Simulation summary

AlIn₃Sb₄ in Amm2 / MS-PBEl / ΔHf -0.12 eV per atom
Ti₃PbO₇ in P2₁/m, point defect Au_Pb, sublattice concentration 1/4 / r²SCAN / total magnetization of the cell 1 μB / highest spin moment of any atom 0.514 μB
TlAlNi₃Y in Imma / TM (remark: doubtful: it includes the strain energy of another functional's geometry) / ΔHf -0.28 eV per atom
Sn₂FeLiO₆ in C2/c, point defect Ru_Fe, sublattice concentration 1/4 / vdW-DF-cx (remark: not the ground state; doubtful: it includes the strain energy of another functional's geometry) / energy of substitution 1.58 eV